Computed values

the gas-phase dissociation CF3OCH3⁺ → CF3⁺ + OCH3 (parent molecule: methyl trifluoromethyl ether) was studied in ωB97M-V//ωB97X-D3(BJ) (remark: not checked against measurements), where its ΔE of dissociation at 0 K equals 2.04 eV.
Within r2SCAN-D4//ωB97X-D3(BJ), the gas-phase ion-pair formation e⁻ + Ge(dmamp) → Ge⁻ + dmamp⁺ (rearranged) + e⁻ (dmamp: 1-dimethylamino-2-methyl-2-propoxo) (remark: not checked against measurements) is found to have a thermodynamic threshold energy at 0 K of 7.66 eV.
The reaction Si-N + H2O → Si-OH + H-N of one molecule with one Si-N bond in hydrogenated a-SiCN containing 21 atom % H (Si₄₆N₃₂C₂₆H₂₈ supercell) (at one 1.79 Å bond picked for a low transition state and for a low product, with the attacked Si bonded to 1 H and 3 N, and the leaving N to 3 Si at angles of 89° and 120° to the bond) was studied in r2SCAN+rVV10 (remark: the glass is a bond-switching model; this glass's gap and easiest reactions may be those of defects), where its zero-point shift in the energy of the molecular precursor state at the bond (free gas and empty glass as reference) equals 0.08 eV and its zero-point vibrational energy correction to the reaction energy (isolated molecule and bare glass as reactants) equals 0.11 eV.
single Fe atom on freestanding GaSe monolayer with one Se vacancy in the top Se layer (where it lands from above, in a periodic sheet of 63 atoms) was studied in r2SCAN+rVV10, where its energy of the highest occupied state referenced to the atom-side vacuum level equals -5.10 eV and its E_LUMO vs. vacuum level on the side with the atom equals -3.86 eV.